Task: estimate the HSE06 result for orthorhombic Mn3FeZn2Al2 in Fmmm.
Answer: mean density of states in a window of roughly ±0.2 eV centred on EF 0.243 states/eV per atom, spin polarisation near the Fermi level -15.74 % and maximum local spin moment 4.146 Bohr magnetons